First-principles data

Ca2IrO4 [P-62m] by r²SCAN (remark: only rough, in a semimetal) → ratio of the second-greatest to the greatest of the three principal plasma energies 0.27
tantalum boride (Ta₂B) [I4/mcm, No. 140] by r²SCAN → ratio of the second-greatest to the greatest of the three principal plasma energies 0.60, share of sunlight that a flat surface absorbs 44 %, transmittance of daylight through a film 10 nm thick 20.6 %, plasmonic quality −ε1/ε2 at 555 nm 0.00, reflectance at 555 nm 50 %, contrast of the reflectance between polarisations at 555 nm 9 points
yttrium germanide (Y₃Ge₇) [Cmmm, No. 65] by r²SCAN → ratio of the second-greatest to the greatest of the three principal plasma energies 0.92, share of sunlight that a flat surface absorbs 33 %, transmittance of daylight through a film 10 nm thick 21.2 %, plasmonic quality −ε1/ε2 at 555 nm 0.36, reflectance at 555 nm 62 %, contrast of the reflectance between polarisations at 555 nm 13 points
L21 Ni₂TaAl by r²SCAN → ratio of the second-greatest to the greatest of the three principal plasma energies 1, share of sunlight that a flat surface absorbs 50 %, transmittance of daylight through a film 200 nm thick 0.00 %, plasmonic quality −ε1/ε2 at 555 nm 0.00, reflectance at 555 nm 48 %, contrast of the reflectance between polarisations at 555 nm 0 points
dysprosium selenide (Dy₃Se₂) [R-3m, No. 166] by r2SCAN+rVV10 → ratio of the second-greatest to the greatest of the three principal plasma energies 0.92, share of sunlight that a flat surface absorbs 48 %, transmittance of daylight through a film 10 nm thick 48 %, plasmonic quality −ε1/ε2 at 633 nm 0.42, reflectance at 633 nm 55 %, contrast of the reflectance between polarisations at 633 nm 6 points
GeSb₄Se₄ [P-3m1, No. 164] by r2SCAN+D4 (remark: only rough, in a semimetal) → ratio of the second-greatest to the greatest of the three principal plasma energies 1
Mg₅In₂ intermetallic [Ibam, No. 72] by r²SCAN → ratio of the second-greatest to the greatest of the three principal plasma energies 0.92, share of sunlight that a flat surface absorbs 25 %, transmittance of daylight through a film 10 nm thick 12 %, plasmonic quality −ε1/ε2 at 633 nm 0.93, reflectance at 633 nm 79 %, contrast of the reflectance between polarisations at 633 nm 1 points
calcium antimonide (CaSb₂) [C2/m, No. 12] by r2SCAN+rVV10 → ratio of the second-greatest to the greatest of the three principal plasma energies 0.72, share of sunlight that a flat surface absorbs 47 %, transmittance of daylight through a film 200 nm thick 0.00 %, plasmonic quality −ε1/ε2 at 555 nm 0.20, reflectance at 555 nm 50 %, contrast of the reflectance between polarisations at 555 nm 48 points
aluminum selenide (Al₈Se) [I4/mmm, No. 139] by r²SCAN → ratio of the second-greatest to the greatest of the three principal plasma energies 1, share of sunlight that a flat surface absorbs 10 %, transmittance of daylight through a film 200 nm thick 0.00 %, plasmonic quality −ε1/ε2 at 555 nm 2.73, reflectance at 555 nm 91 %, contrast of the reflectance between polarisations at 555 nm 2 points
tantalum niobium molybdenum telluride (Ta₂NbMoTe₈) [Imm2, No. 44] by r²SCAN → ratio of the second-greatest to the greatest of the three principal plasma energies 0.74, share of sunlight that a flat surface absorbs 62 %, plasmonic quality −ε1/ε2 at 1550 nm 0.00, reflectance at 1550 nm 32 %, contrast of the reflectance between polarisations at 1550 nm 30 points
iron aluminum carbide (Fe₆Al₂C) [P4/mmm, No. 123] by r²SCAN → ratio of the second-greatest to the greatest of the three principal plasma energies 1, share of sunlight that a flat surface absorbs 46 %, transmittance of daylight through a film 10 nm thick 25 %, plasmonic quality −ε1/ε2 at 633 nm 0.00, reflectance at 633 nm 52 %, contrast of the reflectance between polarisations at 633 nm 3 points
ω-RhCu₂Al₇ by r²SCAN → ratio of the second-greatest to the greatest of the three principal plasma energies 1, share of sunlight that a flat surface absorbs 36 %, transmittance of daylight through a film 10 nm thick 12 %, plasmonic quality −ε1/ε2 at 532 nm 0.103, reflectance at 532 nm 63 %, contrast of the reflectance between polarisations at 532 nm 8 points
Ti3NbC4 [Cmmm] by r²SCAN → ratio of the second-greatest to the greatest of the three principal plasma energies 0.99, share of sunlight that a flat surface absorbs 51 %, transmittance of daylight through a film 10 nm thick 26 %, plasmonic quality −ε1/ε2 at 633 nm 0.00, reflectance at 633 nm 43 %, contrast of the reflectance between polarisations at 633 nm 1 points
Fe₂Co₃ intermetallic [I4/mmm, No. 139] by r²SCAN → ratio of the second-greatest to the greatest of the three principal plasma energies 1, share of sunlight that a flat surface absorbs 37 %, transmittance of daylight through a film 10 nm thick 28 %, plasmonic quality −ε1/ε2 at 633 nm 0.12, reflectance at 633 nm 52 %, contrast of the reflectance between polarisations at 633 nm 5 points
D03 Fe₃Ge by r²SCAN → ratio of the second-greatest to the greatest of the three principal plasma energies 1, share of sunlight that a flat surface absorbs 39 %, transmittance of daylight through a film 200 nm thick 0.00 %, plasmonic quality −ε1/ε2 at 555 nm 0.40, reflectance at 555 nm 63 %, contrast of the reflectance between polarisations at 555 nm 0 points
potassium gold telluride (KAuTe) [P6₃/mmc, No. 194] by r²SCAN (remark: only rough, in a semimetal) → ratio of the second-greatest to the greatest of the three principal plasma energies 1
Nb₅Si₃B [P6₃/mcm, No. 193] by r²SCAN → ratio of the second-greatest to the greatest of the three principal plasma energies 0.87, share of sunlight that a flat surface absorbs 41 %, transmittance of daylight through a film 10 nm thick 22 %, plasmonic quality −ε1/ε2 at 300 nm 0.00, reflectance at 300 nm 46 %, contrast of the reflectance between polarisations at 300 nm 1 points
ScAg₂In₄ intermetallic [I4/mmm, No. 139] by r²SCAN → ratio of the second-greatest to the greatest of the three principal plasma energies 1, share of sunlight that a flat surface absorbs 31 %, transmittance of daylight through a film 10 nm thick 15 %, plasmonic quality −ε1/ε2 at 633 nm 0.20, reflectance at 633 nm 64 %, contrast of the reflectance between polarisations at 633 nm 6 points
TmCu2Ge2 [I4/mmm] by r²SCAN → ratio of the second-greatest to the greatest of the three principal plasma energies 1, share of sunlight that a flat surface absorbs 44 %, transmittance of daylight through a film 10 nm thick 31 %, plasmonic quality −ε1/ε2 at 633 nm 0.12, reflectance at 633 nm 52 %, contrast of the reflectance between polarisations at 633 nm 13 points
Y₄Ge₂N [I4/mmm, No. 139] by r²SCAN → ratio of the second-greatest to the greatest of the three principal plasma energies 1, share of sunlight that a flat surface absorbs 57 %, transmittance of daylight through a film 10 nm thick 32 %, plasmonic quality −ε1/ε2 at 633 nm 0.00, reflectance at 633 nm 42 %, contrast of the reflectance between polarisations at 633 nm 0 points
La₅GaSn₂ intermetallic [I4/mcm, No. 140] by r²SCAN → ratio of the second-greatest to the greatest of the three principal plasma energies 0.61, share of sunlight that a flat surface absorbs 48 %, transmittance of daylight through a film 200 nm thick 0.00 %, plasmonic quality −ε1/ε2 at 555 nm 0.00, reflectance at 555 nm 50 %, contrast of the reflectance between polarisations at 555 nm 2 points
Y₃Ir₂In₃ intermetallic [P-62m, No. 189] by r²SCAN → ratio of the second-greatest to the greatest of the three principal plasma energies 0.72, share of sunlight that a flat surface absorbs 36 %, transmittance of daylight through a film 10 nm thick 28 %, plasmonic quality −ε1/ε2 at 633 nm 0.36, reflectance at 633 nm 59 %, contrast of the reflectance between polarisations at 633 nm 2 points
Rh2MnPb [Fm-3m] by r²SCAN → ratio of the second-greatest to the greatest of the three principal plasma energies 1, share of sunlight that a flat surface absorbs 48 %, transmittance of daylight through a film 10 nm thick 30 %, plasmonic quality −ε1/ε2 at 633 nm 0.00, reflectance at 633 nm 49 %, contrast of the reflectance between polarisations at 633 nm 0 points
LiY₁₂Co₆ intermetallic [Im-3, No. 204] by r²SCAN → ratio of the second-greatest to the greatest of the three principal plasma energies 1, share of sunlight that a flat surface absorbs 43 %, transmittance of daylight through a film 200 nm thick 0.00 %, plasmonic quality −ε1/ε2 at 555 nm 0.09, reflectance at 555 nm 53 %, contrast of the reflectance between polarisations at 555 nm 0 points
Co₃Ni intermetallic [Pm-3m, No. 221] by r²SCAN → ratio of the second-greatest to the greatest of the three principal plasma energies 1, share of sunlight that a flat surface absorbs 29 %, transmittance of daylight through a film 10 nm thick 24 %, plasmonic quality −ε1/ε2 at 633 nm 0.56, reflectance at 633 nm 64 %, contrast of the reflectance between polarisations at 633 nm 0 points
Ni₄SiB [P2₁/m, No. 11] by r²SCAN → ratio of the second-greatest to the greatest of the three principal plasma energies 0.88, share of sunlight that a flat surface absorbs 43 %, transmittance of daylight through a film 10 nm thick 23 %, plasmonic quality −ε1/ε2 at 633 nm 0.02, reflectance at 633 nm 55 %, contrast of the reflectance between polarisations at 633 nm 5 points
Ag₂CdIn intermetallic [Pmm2, No. 25] by r²SCAN → ratio of the second-greatest to the greatest of the three principal plasma energies 0.98, share of sunlight that a flat surface absorbs 22 %, transmittance of daylight through a film 10 nm thick 20 %, plasmonic quality −ε1/ε2 at 633 nm 0.96, reflectance at 633 nm 76 %, contrast of the reflectance between polarisations at 633 nm 9 points
copper tin telluride (Cu₅Sn₂Te₇) [C2, No. 5] by r²SCAN → ratio of the second-greatest to the greatest of the three principal plasma energies 1, share of sunlight that a flat surface absorbs 66 %, transmittance of daylight through a film 200 nm thick 0.00 %, plasmonic quality −ε1/ε2 at 555 nm 0.00, reflectance at 555 nm 28 %, contrast of the reflectance between polarisations at 555 nm 0 points
Fe₅Co₄ intermetallic [I4/mmm, No. 139] by r²SCAN → ratio of the second-greatest to the greatest of the three principal plasma energies 0.96, share of sunlight that a flat surface absorbs 36 %, transmittance of daylight through a film 10 nm thick 26 %, plasmonic quality −ε1/ε2 at 633 nm 0.10, reflectance at 633 nm 54 %, contrast of the reflectance between polarisations at 633 nm 1 points
La₅Ge₅Si₂ [C2/m, No. 12] by r²SCAN → ratio of the second-greatest to the greatest of the three principal plasma energies 0.92, share of sunlight that a flat surface absorbs 46 %, transmittance of daylight through a film 10 nm thick 23 %, plasmonic quality −ε1/ε2 at 800 nm 0.00, reflectance at 800 nm 53 %, contrast of the reflectance between polarisations at 800 nm 12 points
Ta₂Ni₉Cu intermetallic [C2/m, No. 12] by r²SCAN → ratio of the second-greatest to the greatest of the three principal plasma energies 0.85, share of sunlight that a flat surface absorbs 38 %, transmittance of daylight through a film 10 nm thick 21 %, plasmonic quality −ε1/ε2 at 633 nm 0.12, reflectance at 633 nm 59 %, contrast of the reflectance between polarisations at 633 nm 6 points
Ho₂HgPb₃ intermetallic [Amm2, No. 38] by r²SCAN → ratio of the second-greatest to the greatest of the three principal plasma energies 0.76, share of sunlight that a flat surface absorbs 34 %, transmittance of daylight through a film 10 nm thick 23 %, plasmonic quality −ε1/ε2 at 633 nm 0.39, reflectance at 633 nm 61 %, contrast of the reflectance between polarisations at 633 nm 9 points